First-principles data

a free-standing (001) film of 8 cation layers cut from monoclinic (P21/c) ZrO2, bare / r²SCAN+rVV10 (remark: the same calculation in HSE06 missed its lab check; the k-mesh can miss a band edge) / mean bulk-based ionization potential (IP) of the top and bottom surfaces 7.60 eV
amorphous Si3N4 with 4.3 NH2 and 4.3 NH per nm², reaction Ru(tmm)(CO)3 → Ru(tmm)(CO)2* + CO (Ru(tmm)(CO)3 = tricarbonyl(trimethylenemethane)ruthenium) at a full inhibitor layer of butylamine (bound by BuNH2 → C4H11N*; 1.7 per nm²), less one molecule per cell,, 1.16 nm² cell, gas at 10 Pa / transition-state theory on r²SCAN+rVV10 (remark: not checked against measurements; its edge-sharing tetrahedra may be unusually reactive; one patch of a glass that a learned potential made; other bonds change too; the slab has a lower form; with estimated vibrations) / Arrhenius activation energy of the gaseous product's desorption step, 250 °C 0.17 eV / base-10 logarithm of the Arrhenius A factor for release of the gaseous product from the surface, in s⁻¹, at 250 °C 14.2 / base-10 logarithm of the product desorption rate constant in s⁻¹ at 250 °C 12.6
nickel monophosphide in Pbca / rev-vdW-DF2 / minimum Ni-Ni distance 2.530 Å / d_min(Ni-P) 2.244 Å / minimum P-P distance 2.441 Å
NaCl in Fm-3m, cleavage on the (210) plane, cut between atomic planes 1.25 Å apart, with Na and Cl outermost on both sides / HSE06 on r²SCAN geometries (remark: not checked against measurements) / ideal work of separation to form two surfaces relaxed with (1×1) periodicity 0.517 J/m^2
diffusion of subsurface C toward the Si-terminated NbSi2(10-12) surface, areal density 1.0 C atoms/nm², from the strongest binding site no more than 2.15 Å below the surface to the strongest one on it / rev-vdW-DF2 + harmonic transition-state theory (remark: not checked against measurements; a host atom moved far off its site) / log10 of the rate coefficient in 1/s at 200 °C 6.6 / log10 of the rate coefficient in 1/s at 300 °C 7.8 / log10 of the rate coefficient in 1/s at 400 °C 8.5
fcc nickel, N diffusing interstitially, path: the lowest for long-range travel / RPBE / E_m 1.25 eV
diamond cubic Si in Fd-3m, Ta on Si's site, charge +1, Ta relaxed off the site, no free-carrier scattering, 1e20 defects/cm³ / HSE06 (partly with r²SCAN force constants) + T-matrix and Boltzmann transport (remark: the same calculation in r2SCAN missed its lab check on dopants that give free carriers; from a small supercell, whose images affect the defect strongly) / 300 K lattice thermal conductivity with phonon MFPs boundary-limited to 20 nm 11.2 W/(m K) / 300 K lattice thermal conductivity with phonon MFPs boundary-limited to 100 nm 18.3 W/(m K) / 300 K lattice thermal conductivity with phonon MFPs boundary-limited to 1000 nm 24.6 W/(m K)
gas-phase formation of Ti(HCOO)I3 and HI from TiI4 and HCOOH by protonolysis / transition-state theory with Eckart tunneling on r²SCAN-D4//ωB97X-D3(BJ) (remark: the same calculation in ωB97M-V missed its lab check on rates) / log10(k_∞/cm³ molecule⁻¹ s⁻¹) at 100 °C -17.3 / log10(k_∞/cm³ molecule⁻¹ s⁻¹) at 200 °C -16.5 / log10(k_∞/cm³ molecule⁻¹ s⁻¹) at 300 °C -16.0 / log10(k_∞/cm³ molecule⁻¹ s⁻¹) at 400 °C -15.6
amorphous InGaZnO_x (In/Ga/Zn molar ratio 4/1/1), O atom (neighbours Zn at 2.05 Å (which has 6 O), In at 2.11 Å (5 O), In at 2.15 Å (5 O), In at 2.25 Å (6 O)), melt-quench model no. 1, without defects / HSE06 ΔSCF on r²SCAN geometries (remark: not checked against measurements; a learned potential made the glass) / O 1s core-level binding energy shift relative to the O average in the defect-free film -0.32 eV
Br atom transfer from adsorbed TaBr4 to the Si-terminated TaSi2(10-12) surface, leaving TaBr3* / harmonic transition-state theory on rev-vdW-DF2 (remark: this method missed its lab check on barriers; the surface itself rearranges) / log₁₀(k_−1/s⁻¹), reverse step, per site with θ = 1 for each reacting adsorbate, T = 300 °C 7.3
a bilayer of α-In2Se3-type Ga2Se3 (fourfold side down) on α-In2Se3-type Ga2Se3 (fourfold side up) in AcBbA AcCbA stacking, sites lettered from the bottom, anions in capitals / HSE06-D3(BJ) on r²SCAN+rVV10 geometries (remark: not checked against measurements; sensitive to the layer spacing, which this method didn't relax) / energy relative to AcBbA BaAcB stacking 111.27 meV per unit cell
pair of neutral F and Os atoms in vacuum, spin treatment: unrestricted, state: lowest found / scalar-relativistic CCSD(T) (remark: unlike r2SCAN's) / net number of unpaired electrons at 0.6 Å 1
transformation of surface-bound MoO(NH2) into surface-bound Mo(NH)(OH) on the Mo/N-terminated (001) facet of β-phase Mo2N / r²SCAN+rVV10//rev-vdW-DF2 (remark: this method puts whole depositions too far uphill) / Δ_rE for separately adsorbed species 0.63 eV
H2 adsorbed on Ru(0001) precovered with 2.5 chd per nm², 1.59 nm² cell, chd: 1,3-cyclohexadiene / rev-vdW-DF2 (remark: a rough estimate, and no saddle) / penetration energy of the molecule through the preadsorbed layer vs. gas phase 0.14 eV
amorphous In-Ga-Zn oxide (In:Ga:Zn = 2:2:1), In atom (bonded to 6 O at 2.13 to 2.24 Å), defect-free, quenched sample 3 / LAK on r²SCAN geometries (remark: such values missed their lab check, which had only other elements; a learned potential made the glass; the sign means little, as η is near 1) / QCC C_Q for In-115 127 MHz
dissociative attachment (e + Pd(OAc) → OAc⁻ + Pd, gas phase) / B2GP-PLYP-D3(BJ)//ωB97X-D3(BJ) (remark: not checked against measurements) / minimum energy thermochemically required for the reaction at 0 K -0.39 eV
Ge (Fd-3m) with In on 0.781% of the Ge sites (3.4×10²⁰ cm⁻³), periodic array of neutral dopants, at the undoped r2SCAN lattice, no spin-orbit coupling, conduction band edge taken at L / TASK on r²SCAN geometries (remark: not checked against measurements) / VBM shift upon doping, with host-core alignment 0.087 eV / spectral weight retained by the valence band edge 94 % / proportion of the VBM wavefunction residing on In 2.5 % / change in CBM energy due to doping, with the host atom cores as reference 0.028 eV / conduction-band-edge spectral weight after doping 97 % / CBM weight on In 0.2 %
the gas-phase ion-pair formation e⁻ + Rh(Me-amd)(cod) → Rh(cod)⁺ + Me-amd⁻ + e⁻, Me-amd: N,N'-dimethylacetamidinato, cod: 1,5-cyclooctadiene / PBE0-D3(BJ)//ωB97X-D3(BJ) (remark: not checked against measurements) / minimum energy thermochemically required for the reaction at 0 K 8.07 eV
B at the Σ5 (210)[001] symmetric tilt grain boundary in bcc Mo, one solute atom per 0.89 nm² / RPBE (remark: only its sign in r2SCAN was checked against measurements) / Δ(2γ_int) per solute atom in the Rice-Wang model, solute at its most stable site on either fracture surface (negative = embrittling) 0.31 eV
the (302)[010] symmetric tilt grain boundary in rutile TiO2 / r²SCAN (remark: not checked against measurements) / bulk cleavage energy on the grain boundary planes 3.31 J/m^2
vacancy-compensated Mg-doped Pca2₁ Hf0.5Zr0.5O2, Mg on 3.12% of cation sites and vacancies on 1.56% of O sites, stress-free cell, one SQS of composition Zr16Hf15MgO63, uniform +P to -P reversal, polar ↔ spacer layers / r²SCAN (remark: not checked against measurements) / energy of the polarization-reversed state with respect to the starting state, for a fixed dopant arrangement 17.4 meV per formula unit / P_sp (half the switching charge along c) 48.4 μC cm⁻²
amorphous InGaZnO_x (In/Ga/Zn molar ratio 2/1/3), Zn atom (bonded to 4 O at 1.92 to 2.14 Å), melt-quench model no. 1, without defects / LAK on r²SCAN geometries (remark: such values missed their lab check; a learned potential made the glass) / ⁶⁷Zn C_Q 24.4 MHz
sphalerite-structure AlN:Sb (16.7 at.% of cations), fully relaxed Al40Sb8N48 supercell, one special quasi-random structure / GGA-PBEsol (remark: not checked against measurements) / relative energy (wurtzite phase = 0) 7.7 meV per formula unit
the gas-phase ligand exchange Hf(N(CH3)2)4 + AlH3 → HfH(N(CH3)2)3 + AlH2(N(CH3)2) / collision-limit rate theory on PBE0-D3(BJ)//ωB97X-D3(BJ) (remark: not checked against measurements; no saddle was found, and the real rate may be far lower; the pair may be trapped as a complex) / upper limit to log₁₀ k at 100 °C (high-pressure limit, k in cm³ molecule⁻¹ s⁻¹) -9.4 / upper limit to log₁₀ k at 200 °C (high-pressure limit, k in cm³ molecule⁻¹ s⁻¹) -9.4 / upper limit to log₁₀ k at 300 °C (high-pressure limit, k in cm³ molecule⁻¹ s⁻¹) -9.3 / upper limit to log₁₀ k at 400 °C (high-pressure limit, k in cm³ molecule⁻¹ s⁻¹) -9.3
low-density amorphous InGaZnO4 (5.53 g/cm³), O atom (bonded to 1 In, 1 Ga and 1 Zn; 2.80 Å from the defect) at interstitial H (charge -1; as H on metal; nearest metals In at 1.9 Å, In at 2.0 Å, Zn at 2.2 Å, Ga at 3.2 Å and Zn at 3.3 Å) / r²SCAN (remark: not checked against measurements; a learned potential made the glass; usually not the lowest form at this charge; without the cell's charged background, about 0.2 eV higher per unit of positive charge; with the core hole its sign may differ) / initial-state contribution to the O 1s binding energy shift from the average over O atoms in the defect-free film -0.38 eV / initial-state O 1s core-level shift (CLS) from the same atom's binding energy in the pristine structure -0.34 eV
the product complex of the gas-phase reaction MoO2Br2 + Si(OCH3)(OSiH3)3 → MoO2(OSi(OSiH3)3)Br + CH3Br, singlet; second reactant: a molecular model of a methoxy group; surface modeled: silica / ωB97M-V//ωB97X-D3(BJ) (remark: not checked against measurements) / ΔH_298 with respect to the isolated reactants -58.1 kJ mol⁻¹
wurtzite ZnO with Be on 8.33% of the cation sites, (0001) film at -2% biaxial strain, one quasi-random Zn44Be4O48 cell / r²SCAN+rVV10 (remark: this method missed its lab check) / ε_∞,⊥ 4.15 / optical dielectric constant along the c-axis 4.32
copper dialuminide in I4/mcm, H substituting for Cu in an off-center position / LAK + defect scattering theory (remark: not checked against measurements) / average residual resistivity per at.% over crystal directions, dilute limit 4.11 μΩ cm per at.%
amorphous InGaZnO_x (In/Ga/Zn molar ratio 4/2/3), Ga atom (bonded to 4 O at 1.84 to 1.90 Å), melt-quench model no. 3, without defects / HSE06 on r²SCAN geometries (remark: such values missed their lab check; a learned potential made the glass) / nuclear quadrupole coupling constant C_Q of ⁷¹Ga -22.2 MHz
vapor-phase conversion of Pt(CH2CHCH2)2 and SiH2Cl2 into Pt(CH2CHCH2)Cl and SiH2ClCH2CHCH2 by exchange of ligands / ωB97M-V//ωB97X-D3(BJ) / ratio of the Eckart tunneling-corrected to the uncorrected rate constant for the highest TS at 100 °C 1 / ratio of the Eckart tunneling-corrected to the uncorrected rate constant for the highest TS at 200 °C 1 / ratio of the Eckart tunneling-corrected to the uncorrected rate constant for the highest TS at 300 °C 1 / ratio of the Eckart tunneling-corrected to the uncorrected rate constant for the highest TS at 400 °C 1
tungsten cluster containing 4 atoms, supported on titanium(0001), most favorable adsorption geometry found, cluster unreacted with the surface / GGA-PBEsol (remark: the same calculation in r2SCAN+rVV10 missed its lab check; the program warned about an electronic state; the slab's magnetism may be an artefact) / E_form per atom (vs. bulk metal) 1.44 eV / per-atom atomisation energy of the adsorbed cluster into gas-phase atoms, leaving the clean slab 7.70 eV / energy required to break up into separate 2- and 2-atom clusters on the surface 1.56 eV
one He atom on free-standing graphene with a six-atom hole (one ring), in its physisorption well / r²SCAN+rVV10 / size of the largest atomic moment that opposes the main one (in its PAW sphere) 0.58 μB / size of the largest atomic moment (in its PAW sphere) 0.58 μB